Simulation summary

Formula, Symmetry, Case, Functional, Result
Ag-In compound AgIn5, I4/mcm, pressure: 2 GPa, hybrid DFT (HSE06), mean density of states in a window of roughly ±0.4 eV centred on E_F 0.312 states/eV per atom
Cu2MgCl4, Fmm2, -, BEEF-vdW, mean atomic volume 24.0 A^3/atom
Bi7SbS12, Pm, -, r2SCAN+D3(BJ), m_h* (harmonic average over directions) 2.748 m_e
Mo-Ag compound MoAg2, Immm, -, hybrid DFT (HSE06), calculated E_gap 0.00 eV